First-principles data

AlCoRhTi (space group F-43m) / r²SCAN / G 102 GPa / Young modulus 259 GPa / Poisson coefficient 0.27 / density 7.38 g/cm^3 / bulk modulus 191 GPa / universal elastic anisotropy index 0.27
O<sub>7</sub>ScSi<sub>2</sub>Y (space group C2) / r²SCAN / Y 4d orbital occupancy per atom 1.1 / centroid of the occupied Y 4d PDOS (E<sub>VBM</sub> = 0) -2.74 eV / Sc 3d orbital occupancy per atom 1.1 / centroid of the occupied Sc 3d PDOS (E<sub>VBM</sub> = 0) -2.70 eV / Si 3p orbital occupancy per atom 0.9 / centroid of the occupied Si 3p PDOS (E<sub>VBM</sub> = 0) -3.97 eV
Ba<sub>2</sub>MnMoO<sub>6</sub> (space group R-3m) / r2SCAN+U / zz component of the Mn electric-field-gradient tensor in its principal axis system 1.90 ×10²¹ V/m² / manganese electric field gradient (EFG) asymmetry parameter 0.01 / Mn NQCC (absolute value) 15.2 MHz / highest pure quadrupole resonance frequency of manganese 4.56 MHz
Ag<sub>2</sub>GdInO<sub>4</sub> (space group P-3m1) / r²SCAN / hull distance 37 meV atom⁻¹ / cohesive energy 4.72 eV atom⁻¹ / density 7.15 g/cm^3